First-principles data

We ran r2SCAN on Sc4SiGeS2 [I-4m2] and found that its intrinsic resistivity at 300 K is 24.7 μΩ cm.
We ran PET-OMat-S (machine-learned potential) on CaAgRhH6 [F-43m] ([001] axis strained uniaxially by +0.75%) and found that its strain energy Es is 0.096 meV/atom and its axial stress under uniaxial loading (tensile positive) is 0.451 GPa.
When NbGeP [P4/nmm] is calculated with PET-MAD-S 1.6 (machine-learned potential), the bulk elastic modulus is 137 GPa.
When TiAg2 [P6/mmm] is calculated with PBEsol, the ΔEf is 0.04 eV atom⁻¹.
When Mn5S2Te3 [R3m] is calculated with PET-OMat-S (machine-learned potential) (remark: not the ground state), the bulk elastic modulus is 28 GPa.
We ran PBEsol on ZrInSe [P4/nmm] and found that its phonon resistivity ρph perpendicular to c at T = 300 K is 21.76 μΩ cm, its ρc (phonon-limited, 300 K) is 141.7 μΩ cm, its λ is 0.518 and its electron mean free path at 300 K is 6.035 nm.
We ran SevenNet-l3i5 (machine-learned potential) on TiAuZnAl [F-43m] and found that its V/N is 16.1 A^3/atom.
When TiTaCu [P4/nmm] (at 6 GPa) is calculated with SevenNet-l3i5 (machine-learned potential), the V/N is 15.4 A^3/atom.
We ran OFR2 on Pt2B [P6_3/mmc] ((0001) in-plane biaxial strain of +2.25%) and found that its V/N is 13.0 A^3/atom.
We ran HSE06 on BaCuIn3 [Pm-3m] and found that its electronic density of states near the Fermi level (within about 0.2 eV) is 0.582 states/eV per atom.
We ran PBEsol on Hf3Si5 [P-62m] and found that its electronic density of states near the Fermi level (within about 0.2 eV) is 0.486 states/eV per atom.
When ScHf4Ti [Amm2] ((100) in-plane biaxial strain of +1.2%) is calculated with TM, the electronic density of states near the Fermi level (within about 0.2 eV) is 0.734 states/eV per atom, the strain energy Es is 3.565 meV/atom and the ⟨σ∥⟩ (tension positive) is 2.406 GPa.
We ran HISS+SOC on SrMg2InSn [I4mm] and found that its frequency of the lowest Γ-point optical mode (negative values denote imaginary frequencies) is 75.19 cm^-1.
We ran mTASK on Cd2GeSe4 [I-42m] and found that its effective mass of electrons is 0.29 mₑ.
When Al3GaC2O2 [Fmm2] ([010] axis strained uniaxially by +1.6%) is calculated with r2SCAN+SOC, the V/N is 11.5 A^3/atom.
When Ge6SiO8 [F-43m] (constrained to the Sn6SiO8 lattice) is calculated with MACE-MPA-0 (machine-learned potential), the frequency of the lowest Γ-point optical mode (negative values denote imaginary frequencies) is -148.9 cm^-1.
We ran MACE-MPA-0 (machine-learned potential) on CuAu-type copper indium disulfide ((100) in-plane biaxial strain of +1%) and found that its frequency of the lowest Γ-point optical mode (negative values denote imaginary frequencies) is 67.04 cm^-1.
We ran r2SCAN on Cd2Zn3S3Se2 [Imm2] (+3% biaxial strain parallel to (010), zero out-of-plane strain) and found that its frequency of the lowest Γ-point optical mode (negative values denote imaginary frequencies) is 45.26 cm^-1, its average high-frequency dielectric constant is 5.963 and its directionally averaged long-wavelength refractive index is 2.442.
When Re7Os [P-6m2] is calculated with SG4, the electronic density of states near the Fermi level (within about 0.4 eV) is 0.784 states/eV per atom and the mixing enthalpy (reference states: Re and Os, both in space group P63/mmc) is -31.33 meV/atom.
We ran SOGGA on K2CdCl2Br2 [I4/mmm] and found that its bulk elastic modulus is 21 GPa.
We ran r2SCAN+rVV10 on NbV2 [Fd-3m] and found that its V/N is 15.0 A^3/atom.
When CaInAlCl2F4 [C2] is calculated with r2SCAN, the V/N is 20.5 A^3/atom.
We ran HSE06 on In2Al4P3As3 [P3m1] and found that its V/N is 23.3 A^3/atom.
We ran r2SCAN+D3(BJ)-ATM on CaV2PdO8 [P-3] (remark: without LO-TO splitting) and found that its top zone-centre optical mode is 981 cm^-1.
We ran HSE06 on Zr2N2Se [P6_3/mmc] (under 8 GPa pressure) and found that its frequency of the lowest Γ-point optical mode (negative values denote imaginary frequencies) is 82.57 cm^-1.
We ran rVV10 on AgCuF6 [R-3] (remark: doubtful: the run may have ended in a false, metastable or unconverged electronic or spin state) and found that its maximum local spin moment is 0.000 Bohr magnetons.
We ran PET-OMat-S (machine-learned potential) on RhCuAs [F-43m] (remark: without LO-TO splitting) and found that its top zone-centre optical mode is 222 cm^-1.
We ran r2SCAN on BaAl2SiSe6 [P1] (-1.2% biaxial strain in the (010) plane) and found that its strain energy Es is 1.493 meV/atom and its ⟨σ∥⟩ (tension positive) is -0.750 GPa.
When In3AlBi4 [Pm] is calculated with r2SCAN, the V/N is 36.9 A^3/atom.
We ran HSE06 on Ba2TlTaO6 [Fm-3m] ([001] axis strained uniaxially by +0.8%) and found that its calculated minimum direct energy gap is 4.264 eV, its strain energy Es is 0.488 meV/atom and its axial stress under uniaxial loading (tensile positive) is 1.305 GPa.
We ran PET-MAD-S 1.6 (machine-learned potential) on Mg2Cd2ZnTe5 [Imm2] and found that its bulk elastic modulus is 39 GPa.
When SrRu2As2 [I4/mmm] is calculated with r2SCAN, the phonon resistivity ρph perpendicular to c at T = 300 K is 37.22 μΩ cm, the ρc (phonon-limited, 300 K) is 32.05 μΩ cm, the λ is 0.341 and the electron mean free path at 300 K is 6.928 nm.